First-principles data

Formula & Space group & measured & Functional & Result \\
\hline
C$_{18}$H$_{38}$FeN$_{14}$Ni & P$\bar{1}$ & - & hybrid DFT (HSE06) & calculated band-gap energy 5.24 eV \\
Rb$_{2}$USb$_{3}$O$_{12}$ & R$\bar{3}$m & - & DFT (r2SCAN) & mean Bader charge on rubidium atoms 0.92 e; mean Bader charge on uranium atoms 3.05 e; mean Bader charge on antimony atoms 3.14 e; mean Bader charge on oxygen atoms -1.19 e \\
Pt$_{2}$AgSi$_{4}$ & R$\bar{3}$m & - & DFT (r2SCAN) & width of the hyperbolic frequency range 0.00 eV; average imaginary part of the interband relative permittivity (800–2500 nm) 24 \\
orthorhombic iron disilicide & - & smallest direct gap 0.85 eV (β), band gap 0.85 eV (β, direct) & hybrid DFT (HSE06) & calculated direct gap E$_{g}$^dir 1.69 eV; calculated E$_{gap}$ with SO coupling 1.60 eV \\